Simulation summary

With DFT-PBEsol, we obtain for the band of the antisymmetric Si-C stretch of CH3 bonded to Si (mixed with the rock of CH3 bonded to Si; 2 modes per cell) at the reacting site after the step O-H* + SiMe3(NMe2) → O-SiMe3* + HNMe2 on hydroxylated m-ZrO₂(-111) with 4.5 bridging OH/nm² (slab model with a cell area of 1.3 nm²) (remark: the product may have lower forms) a mean length of the stretching bonds of 1.872 Å.